First-principles data

crystal; space group; system; theory; formation energy [eV]
Mg3CdZn4O8; Pm; neutral Mg vacancy (site 3 of 3), 32-atom cell, chemical potentials of the pure elements; DFT (PBE); 8.00
CoPt3Ge2Si2; Pm; neutral antisite Co on the Si sublattice (6-fold site), 32-atom cell, chemical potentials of the pure elements; DFT (PBEsol); 2.62